| Compound | Symmetry | System | experimental value | Functional | Remark | Result |
|---|---|---|---|---|---|---|
| wurtzite aluminum antimonide | - | - | AlSb (zincblende, F-43m): formation enthalpy -50.2 kJ/mol (300 K) | rSCAN | doubtful: it includes the strain energy of another functional's geometry | heat of formation -0.26 eV atom⁻¹ |
| ordered ZrSi0.5Ge0.5 | Pmmm, orthorhombic | - | - | LAK | - | theoretical bandgap energy 0.00 eV |
| Ba2TiSnO6 | Pmm2, orthorhombic | - | - | PBE | - | minimum optical phonon frequency ω_min at the Γ point (imaginary modes negative) -232.6 1/cm; mean electronic dielectric constant ε_∞ 5.192; zero-frequency electronic refractive index (directional average) 2.279 |
| CdCuO2 | R3m, rhombohedral | +1% uniaxial strain along [0001] | - | LDA | - | density of states N(E) averaged over approximately E_F ± 0.2 eV 0.810 states/eV per atom; average v_F 1.916 10⁵ m/s; maximum local spin moment 0.000 Bohr magnetons |